{"formula": "NbWRuNi5", "sg": "Pmm2", "xc": "MACE-MPA-0 (machine-learned potential)", "lowest zone-centre optic mode frequency (negative when imaginary) [cm^-1]": 109.5}
{"formula": "CsCu2P", "sg": "I41/amd", "case": "at 1 GPa", "xc": "AK13", "CBM effective mass [m_e]": 0.53}
{"formula": "Sr8SnPbO12", "sg": "R-3", "case": "+2% uniaxial strain along [11-20], other dimensions held", "xc": "GGA-PBEsol", "median energy of optical excitations [eV]": 7.772, "energy difference ΔE with respect to the unstrained lattice [meV atom⁻¹]": 2.324, "longitudinal stress in uniaxial tension (+) or compression (−) [GPa]": 2.554}
{"formula": "TaMoCo5Pt", "sg": "P1", "xc": "r²SCAN", "magnetization M [Bohr magnetons per atom]": 0.5}
{"formula": "Au4ZrS4", "sg": "I-42m", "xc": "OFR2", "calculated band-gap energy [eV]": 0.0}
{"formula": "Pd6AlSb", "sg": "P4/mmm", "xc": "optB88-vdW", "calculated band-gap energy [eV]": 0.0}
{"formula": "C2H8MgN2O4S2", "sg": "P21/c", "case": "at 8 GPa", "xc": "HSE06+D3", "calculated Eg (direct) [eV]": 4.992}
{"formula": "Rb3OsS4", "sg": "I4/mmm", "xc": "HSE", "magnetization M [Bohr magnetons per atom]": 0.1}